Computed values

crystal & space group & method & ionisation energy of a hydrogen-like donor [meV] & effective Bohr radius of a hydrogenic donor [angstrom] & total (electronic + ionic) dielectric constant ε_0 for screening of a point charge \\
\hline
beta-GaO(OH) & Pmn21 & r2SCAN & 38.83 & 15.6 & 11.8 \\